* Mo self-diffusion along the coincidence interface of Mo(110) with Ta-terminated WC-type TaN(0001), matched at 15:14 surface cells, rotated by 0.4°, TaN strained by 1.4% and -0.7%: RPBE (remark: the same calculation in r2SCAN missed its lab check; an idealized interface; metastable, as the host can rebuild around the defect) migration barrier of the Mo self-interstitial (along [-111]) 0.78 eV, migration barrier of the Mo self-interstitial (along [1-12]) 0.39 eV